{"compound": "Si", "system": "substitutional technetium dopant, charge 0, spin 1/2, about D2d symmetry, nucleus: Si with 4 Si at 2.36 Å, 5.93 Å from the atom with the most spin, mean of 4 alike", "method": "HSE06", "remark": "the isotropic part lacks core polarization", "isotropic hyperfine constant a(²⁹Si) [MHz]": -1.08, "b(²⁹Si) (A∥ = a + 2b) [MHz]": -0.32}